PBE+D3(BJ) predicts that a freestanding sheet of Ti$_{2}$CO$_{2}$ [No. 119] (layer number N = 1) has an IP of 6.83 eV.
LAK gives a (0001)-oriented slab of SiO$_{2}$ (approximately 7 Å thick, with S on the outermost O sites) an IP of 7.55 eV.
HSE06 predicts that a freestanding sheet of SnGeS$_{4}$ has an IP of 7.09 eV.
PBEsol predicts that a thortveitite-type Mg$_{2}$As$_{2}$O$_{7}$(110) slab [No. 12] (slab thickness = 10.2 Å) has an IP of 7.66 eV.
HSE06@PBE gives a freestanding sheet of Sn$_{4}$SeS$_{7}$ [No. 156] (2 layers thick) (remark: doubtful) an IP of 6.96 eV.
PBEsol predicts that the (100) surface of TiO2(B) [C2/m] (17.5 Å film) (remark: doubtful: a label or description may not fit the structure that was computed) has an IP of 6.09 eV. As measured, TiO2 (anatase, I41/amd) has an ionisation energy of 7.3 eV (valence band maximum relative to vacuum).
LDA predicts that a CdZn$_{4}$Se$_{5}$(100) slab [No. 119] (slab thickness = 4.1 Å) has an IP of 5.89 eV.
HSE06@PBE predicts that a MgZnSSe(11$\bar{2}$0) slab [No. 156] (slab thickness = 8.1 Å) has an IP of 6.88 eV.
PBEsol gives the (001) surface of orthorhombic LaScO3 [Pnma] (11.3 Å film) an IP of 5.58 eV.
PBE gives a Pb$_{4}$S$_{3}$Se(11$\bar{2}$0) slab [No. 166] (slab thickness = 10.5 Å) an IP of 4.31 eV.
PBE gives the (0001) surface of α-Ga2O3 [R-3c] (9.0 Å film) an IP of 6.97 eV.
PW91 predicts that a Mg$_{3}$HgSTe$_{3}$(11$\bar{2}$0) slab [No. 156] (slab thickness = 8.9 Å) has an IP of 5.42 eV.